Calculated properties

According to PBE0-D3(BJ)//ωB97X-D3(BJ) (ωB97X-V for some structures), MoOCl4 + SiH4 → MoO(SiH3)Cl3 + HCl (silylation, gas phase) (remark: not checked against measurements) has a singlet TS enthalpy relative to isolated reactants (T = 298 K) of 102.5 kJ mol⁻¹.
At the ωB97M-V level, the gas-phase reaction TiCp2Me2 + H2 → TiCp2HMe + CH4 (remark: not checked against measurements) shows a ΔH‡ (298 K), one step, relative to separated reactants of 100.0 kJ mol⁻¹, a single-step Gibbs energy of the transition state relative to separated reactants at 298 K and 1 bar of 139 kJ mol⁻¹, a single-step Gibbs energy of the transition state relative to separated reactants at 500 K and 1 bar of 166 kJ mol⁻¹, a single-step Gibbs energy of the transition state relative to separated reactants at 700 K and 1 bar of 195 kJ mol⁻¹ and an entropy of the transition state relative to the separated reactants at 298 K and 1 bar, single step of -130 J/(mol K).
At the ωB97M(2)//PBE0-D3(BJ) level, the gas-phase reaction Pt(acac)2 + H2 → PtH(acac) + Hacac (acac: acetylacetonato) (remark: not checked against measurements; the saddle lies below the separated products; oxidative addition wasn't searched) shows a ΔH‡ (298 K), one step, relative to separated reactants of 140.4 kJ mol⁻¹.
According to ωB97M-V//PBE0-D3(BJ), the gas-phase reaction SiH3(NiPr2) → SiH(NiPr2) + H2 (remark: this method missed its lab check) has a ΔH‡ (298 K), one step of 250.5 kJ mol⁻¹, a ΔG^‡ for one step at 298 K, 1 bar of 252 kJ mol⁻¹, a ΔG^‡ for one step at 500 K, 1 bar of 252 kJ mol⁻¹ and a ΔG^‡ for one step at 700 K, 1 bar of 253 kJ mol⁻¹.
According to ωB97M-V//ωB97X-D3(BJ), the gas-phase abstraction AlF3 + CH3 → AlF2 + CH3F (remark: this method missed its lab check on activation energies) has a 298 K activation enthalpy for the doublet channel measured from the separated-reactant asymptote of 191.6 kJ mol⁻¹.
At the PW6B95-D3(BJ)//ωB97X-D3(BJ) level, the gas-phase reaction C6H5NH2 + Si(NH2)(OSiH3)3 → NH3 + Si(OSiH3)3(NHC6H5) (second reactant: a molecular model of an amino group on oxide; surface modeled: silicon oxynitride) (remark: not checked against measurements) shows a singlet TS enthalpy relative to isolated reactants (T = 298 K) of 105.2 kJ mol⁻¹.
At the PW6B95-D3(BJ)//ωB97X-D3(BJ) (ωB97X-V for some structures) level, the gas-phase oxidative addition Ru(C6H6) + H2O → RuH(C6H6)(OH) (remark: the same calculation in ωB97M-V missed its lab check on activation energies) shows an enthalpy barrier at 298 K with respect to the free reactants on the triplet potential energy surface of 43.2 kJ mol⁻¹.
At the r2SCAN-D4//ωB97X-D3(BJ) level, the gas-phase abstraction Rh(acac)(cod) + H → Rh(CH3C(O)CHC(CH2)O)(cod) + H2 (acac: acetylacetonate, cod: 1,5-cyclooctadiene) (remark: the same calculation in ωB97M-V missed its lab check on activation energies) shows a 298 K activation enthalpy for the doublet channel measured from the separated-reactant asymptote of -3.6 kJ mol⁻¹.
According to r2SCAN-D4//PBE0-D3(BJ), the gas-phase reaction BiH2(OSiMe3) → BiH + SiMe3(OH) (remark: not checked against measurements; the products need a change of spin) has a ΔH‡ (298 K), one step of 148.2 kJ mol⁻¹.
According to PBE0-D3(BJ)//ωB97X-D3(BJ), the gas-phase reaction Mo(CO)5 + C6H5OH → MoH(OC6H5)(CO)5 (second reactant: a molecular model of a phenolic hydroxyl; surface modeled: an oxidised carbon mask, or a resist) (remark: not checked against measurements) has a singlet TS enthalpy relative to isolated reactants (T = 298 K) of 89.2 kJ mol⁻¹.
According to ωB97M(2)//PBE0-D3(BJ), the gas-phase reaction Nb(NMe2)5 + H2 → NbH(NMe2)4 + HNMe2 (remark: not checked against measurements) has a ΔH‡ (298 K), one step, relative to separated reactants of 92.4 kJ mol⁻¹.
At the CCSD(T)//PBE0-D3(BJ) level, the gas-phase reaction Al(EtCp)I2 → AlHI2 + cyclo[C(CHCH3)CHCHCHCH] (remark: the same calculation in ωB97M-V missed its lab check on main-group barriers; a bond opens before this saddle, over an unknown barrier) shows an enthalpy of activation at 298 K for a single step of 186.8 kJ mol⁻¹.
At the ωB97M(2)//PBE0-D3(BJ) level, the gas-phase reaction ZrCp(NMe2)3 + H2O → ZrCp(NMe2)2(OH) + HNMe2 (remark: not checked against measurements; the reactants first form a complex; the barrier from the reactants' complex may be much higher) shows a ΔH‡ (298 K), one step, relative to separated reactants of -9.2 kJ mol⁻¹.
According to CCSD(T)//ωB97M-V, the gas-phase reaction TiEt4 + HF → TiEt3F + C2H6 (remark: not checked against measurements; the reactants first form a complex; the barrier from the reactants' complex may be much higher) has a ΔH‡ (298 K), one step, relative to separated reactants of -11.2 kJ mol⁻¹.
At the ωB97M-V//PBE0-D3(BJ) level, the gas-phase reaction SnH3(OMe) → SnH4 + HCHO (remark: not checked against measurements) shows a ΔH‡ (298 K), one step of 227.3 kJ mol⁻¹, a ΔG^‡ for one step at 298 K, 1 bar of 230 kJ mol⁻¹, a ΔG^‡ for one step at 500 K, 1 bar of 231 kJ mol⁻¹ and a ΔG^‡ for one step at 700 K, 1 bar of 233 kJ mol⁻¹.
At the PBE0-D3(BJ)//ωB97X-D3(BJ) level, the addition reaction MoO2Cl2 + SiH4 → MoO(SiH3)(OH)Cl2 in the gas phase (remark: not checked against measurements) shows a singlet TS enthalpy relative to isolated reactants (T = 298 K) of 156.6 kJ mol⁻¹.
At the r2SCAN-D4//ωB97X-D3(BJ) level, the gas-phase reaction WCl5 + cyclo[OSiH2OSiH2OSiH2] → W(OSiH2OSiH2OSiH2Cl)Cl4 (second reactant: a molecular model of a siloxane ring of three Si; surface modeled: silica) (remark: not checked against measurements; strong spin-orbit coupling is left out) shows a 298 K activation enthalpy for the doublet channel measured from the separated-reactant asymptote of 38.7 kJ mol⁻¹.
At the PBE0-D3(BJ) level, the gas-phase reaction GaMe2(OEt) → GaHMe2 + MeCHO (remark: not checked against measurements; the saddle lies below the separated products) shows a ΔH‡ (298 K), one step of 124.8 kJ mol⁻¹ and a single-step entropy of the transition state relative to the reactants at 298 K and 1 bar of -10 J/(mol K).
At the r2SCAN-D4//ωB97X-D3(BJ) level, the gas-phase abstraction Ir(EtCp)(cod) + H → Ir(cyclo[C(CHCH3)CHCHCHCH])(cod) + H2 (cod: 1,5-cyclooctadiene) (remark: the same calculation in ωB97M-V missed its lab check on activation energies) shows a 298 K activation enthalpy for the doublet channel measured from the separated-reactant asymptote of -16.1 kJ mol⁻¹.
At the ωB97M-V//ωB97X-D3(BJ) level, the abstraction Al(CH3)3(g) + CH3(g) → Al(CH2)(CH3)2(g) + CH4(g) (remark: this method missed its lab check on activation energies) shows a 298 K activation enthalpy for the doublet channel measured from the separated-reactant asymptote of 46.2 kJ mol⁻¹.
At the ωB97M(2)//PBE0-D3(BJ) level, the gas-phase reaction BCl2(OMe) → BHCl2 + HCHO (remark: not checked against measurements) shows a ΔH‡ (298 K), one step of 280.1 kJ mol⁻¹.
According to r2SCAN-D4//ωB97X-D3(BJ), the gas-phase ligand exchange Rh(acac)(cod) + SiH2Cl2 → Rh(cod)Cl + SiH2ClOC(CH3)(CHC(CH3)(O)) (acac: acetylacetonate, cod: 1,5-cyclooctadiene) (remark: not checked against measurements; the saddle lies below the separated products) has a singlet TS enthalpy relative to isolated reactants (T = 298 K) of 53.3 kJ mol⁻¹.
At the ωB97M-V//PBE0-D3(BJ) level, the gas-phase reaction GaI3 + H2O → GaI2(OH) + HI (remark: not checked against measurements; the saddle lies below the separated products; the barrier from the reactants' complex may be much higher) shows a ΔH‡ (298 K), one step, relative to separated reactants of 55.4 kJ mol⁻¹, a single-step Gibbs energy of the transition state relative to separated reactants at 298 K and 1 bar of 94 kJ mol⁻¹, a single-step Gibbs energy of the transition state relative to separated reactants at 500 K and 1 bar of 122 kJ mol⁻¹ and a single-step Gibbs energy of the transition state relative to separated reactants at 700 K and 1 bar of 149 kJ mol⁻¹.
According to ωB97M(2)//PBE0-D3(BJ), the gas-phase reaction Zn(C2H5)(acac) → Zn(C2H5)(CH3) + CH3C(O)CHCO (acac: acetylacetonate) (remark: the same calculation in ωB97M-V missed its lab check on main-group barriers; a bond opens before this saddle, over an unknown barrier) has an enthalpy of activation at 298 K for a single step of 243.4 kJ mol⁻¹.